We ran HSE06 ΔSCF on r2SCAN+rVV10 geometries on a surface O atom (bonded to 2 Si; 3.8 Å below the adsorbate-free surface's top heavy atom) beside reacted XeF2 (split into Xe (with no bond to the surface), CH3F (with CH3 from the slab, with no bond to the surface) and F (on Si)) on amorphous SiO2 with 4.1 Si-CH3 per nm² (coverage 0.69 per nm²) (remark: its lab check passed, but had no case like this; one small patch, and a learned potential made the glass; other products may be lower) and found that its O 1s XPS peak position on a binding-energy scale zeroed at the adsorbate-free surface's vacuum level and calibrated with one measured line is 537.23 eV and its O 1s core-level shift with respect to the substrate line is -0.05 eV.

We ran r2SCAN ΔSCF on r2SCAN+rVV10 geometries on a surface O atom (bonded to H and Al, and to In of the adsorbate; 0.1 Å below the adsorbate-free surface's top heavy atom) beside reacted InMe3 (split into C2H6In (on O) and CH3 (on Al)) on amorphous Al2O3 with a surface OH density of 7.2 nm⁻² (adsorbed at an areal density of 0.90/nm²) (remark: its lab check passed, but had no case like this; one small patch, and a learned potential made the glass; the surface is metastable, as it has a lower form; other products may be lower) and found that its O 1s XPS peak position on a binding-energy scale zeroed at the adsorbate-free surface's vacuum level and calibrated with one measured line is 537.44 eV, its O 1s core-level shift with respect to the substrate line is 1.41 eV, its O 1s CLS in the initial-state approximation, relative to the substrate peak is 0.69 eV and its screening component of the substrate-referenced oxygen 1s binding-energy shift is 0.72 eV.

When a surface O atom (bonded to 2 Hf, and to Zr of the adsorbate; accepting an H bond from O; 0.7 Å below the adsorbate-free surface's top heavy atom) beside reacted ZrCl4 (split into Cl3Zr (on Hf and O) and Cl (on Hf)) on monoclinic HfO2(-111) hydroxylated to 2.3 bridged and 2.3 terminal OH groups/nm² (adsorbed at an areal density of 0.76/nm²) is calculated with HSE06 ΔSCF on r2SCAN+rVV10 geometries (remark: its lab check passed, but had no case like this; other products may be lower), the O 1s XPS peak position on a binding-energy scale zeroed at the adsorbate-free surface's vacuum level and calibrated with one measured line is 535.53 eV and the O 1s core-level shift with respect to the substrate line is 0.34 eV.

When a surface O atom (bonded to 3 Zr, and to Hf of the adsorbate; 0.9 Å below the adsorbate-free surface's top heavy atom) beside the adsorbed product of the step O-H* + Hf(NMe2)4 → O-Hf(NMe2)3* + HNMe2 on hydroxylated monoclinic ZrO2 (-111) facet with 4.5 μ-OH groups per nm² (adsorbed at an areal density of 0.75/nm²) is calculated with HSE06 ΔSCF on r2SCAN+rVV10 geometries (remark: its lab check passed, but had no case like this; the product may have lower forms), the O 1s XPS peak position on a binding-energy scale zeroed at the adsorbate-free surface's vacuum level and calibrated with one measured line is 534.64 eV and the O 1s core-level shift with respect to the substrate line is 0.00 eV.